Compound  System  Theory  Remark  Result
Al(CH3)3I adsorbed on Mo(110)  -  RPBE//rev-vdW-DF2  the same calculation in rev-vdW-DF2 missed its lab check; an adsorbate has partly split; a pose with a barely broken bond is lower; some starts fell apart, so it may be short-lived  formation energy referenced to solid Al and gas-phase CH₄, HI and H₂ 0.42 eV
AlH₃Cl_ads on ruthenium (0001)  -  r2SCAN+rVV10//rev-vdW-DF2  the same calculation in rev-vdW-DF2 missed its lab check  reaction energy of formation from solid aluminum, gaseous HCl and gaseous H₂ -4.93 eV
Al(CH₃CH(CH₂)CH₃)3I on Al-terminated Al₃Ta(110)  -  RPBE//rev-vdW-DF2  the same calculation in rev-vdW-DF2 missed its lab check  formation energy referenced to solid Al and gas-phase CH₄, HI and H₂ 8.48 eV
interstitial H near the interface of SiO2 on Si(001) under 1.5% biaxial tension  8.2 Å into the Si from interface 1, bonded to 2 Si at charge +1, bonded to 1 Si at charge -1, Fermi level at the VBM of Si, against H2 molecules  HISS  one site in one model; not checked against measurements  defect formation energy in charge state +1 0.72 eV; defect formation energy in charge state 0 1.68 eV; defect formation energy in charge state -1 2.64 eV
adsorbed SiH₂F on Si–Ti-terminated C54-TiSi₂(131) (lattice constants ordered a < b < c)  -  rev-vdW-DF2  this method missed its lab check  E_form (ref. HF(g), SiH₄(g), H₂(g)) -2.69 eV
CH3C(CH2)CH2 adsorbed on Ru/Si-terminated CsCl-type RuSi(110)  -  r2SCAN+rVV10//rev-vdW-DF2  the same calculation in rev-vdW-DF2 missed its lab check  formation energy with CH₄(g) and H₂(g) as reference states 3.16 eV
adsorbed CH₃CCH₂ species on the N-terminated (10-11) facet of ε-phase TaN  -  rev-vdW-DF2  this method missed its lab check  formation energy with CH₄(g) and H₂(g) as reference states 1.15 eV
interstitial Cl in a non-crystalline In-Ga-Zn mixed oxide (In:Ga:Zn = 5:1:6 by moles of metal)  site where the -1 charge state is a chloride anion, Cl coordinated to three Zn atoms at 2.33, 2.47 and 2.65 Å, EF at the conduction band edge, with respect to 1/2 Cl₂  DD-PBE0  a learned potential made the glass; not checked against measurements; one site in one model  formation energy in charge state -1 -0.60 eV
atomic H adsorbed on Al/Ni-terminated NiAl(110) precovered with 12.8 Al per nm²  0.94 nm² of surface per periodic cell  r2SCAN+rVV10//rev-vdW-DF2  the same calculation in rev-vdW-DF2 missed its lab check on clean surfaces  formation energy relative to H₂(g) -0.15 eV; change in adsorbate binding energy from the clean surface (positive = weakened, negative = strengthened) 0.30 eV
Ir(ads) on Ir(211) (B precoverage: 16.4 atoms per nm²)  1.09 nm² of surface per periodic cell  r2SCAN+rVV10//rev-vdW-DF2  the same calculation in rev-vdW-DF2 missed its lab check on clean surfaces; the surface itself rearranges; an adsorbed state may be short-lived  formation energy, Ir(s) reference -0.19 eV; change in adsorbate binding energy from the clean surface (positive = weakened, negative = strengthened) -0.70 eV
interstitial H atom in the vicinity of the a-Al₂O₃/a-InGaZnO₄ interface  z = 6.5 Å into a-InGaZnO₄ (z = 0 at interface 2), nearest bonded atoms 1 O at q = +1 and 2 Zn at q = -1, εF = ε_VBM of a-InGaZnO₄, μ set by molecular H₂  HSE06  one site in one model; not checked against measurements  defect formation energy in charge state +1 -3.15 eV; defect formation energy in charge state -1 4.07 eV
SiICH₂CHCH₂ adsorbed on the Si-terminated CoSi₂(111) surface  -  rev-vdW-DF2  this method missed its lab check  formation energy (gas-phase reference states: CH₄, SiH₄, HI, H₂) 0.86 eV
O interstitial in an amorphous In-Ga mixed oxide (In:Ga = 3:1 by moles of metal)  at a site where it rests at charge 0 as a peroxide ion, with O bonded to Ga at 2.03 Å, Ga at 2.03 Å, In at 2.22 Å, and O bonded to In at 2.25 Å, In at 2.29 Å, Fermi level at the conduction band minimum, against ½O2  r2SCAN  a learned potential made the glass; not checked against measurements, and a related check on crystals missed; a single hole may be bound too weakly; one site in one model  formation energy in charge state -1 0.49 eV
CH3C(C)CH3 adsorbed on Si-terminated TaSi2(10-12)  -  RPBE//rev-vdW-DF2  the same calculation in rev-vdW-DF2 missed its lab check  formation energy with CH₄(g) and H₂(g) as reference states 4.23 eV
CHNH adsorbed on the Al/Rh termination of RhAl(110)  -  rev-vdW-DF2  this method missed its lab check  E_form (ref. CH₄(g), NH₃(g), H₂(g)) 1.26 eV
H interstitial in an amorphous In-Zn mixed oxide (In:Zn = 2:1 by moles of metal)  site-averaged, Fermi level at the conduction band minimum (n-type limit), ½H₂ reference  r2SCAN  a learned potential made the glass; not checked against measurements  formation energy in charge state +1 -1.38 eV